First-principles data

Crystal  Symmetry  Case  Functional  Lowest optical phonon at the zone centre (negative if imaginary) [cm⁻¹]
Ti₄ZnInN₂  P-6m2, #187  -2% strain applied along the [1-100] axis  DFT-PBEsol  78.29
BaGaAlSe₄  P4/nbm, #125  -  DFT-PBEsol  31.96